Calculations on an IrTiO4(010) slab [P2_1/c, monoclinic] (4.8 Å thin film) with DFT (PBE) yield a γ_surf of 1.27 J m-2.

Calculations on a GaN(10-10) slab (8.4 Å thin film) with DFT (LDA) (remark: doubtful: it includes the strain energy of another functional's geometry) yield a γ_surf of 1.81 J m-2.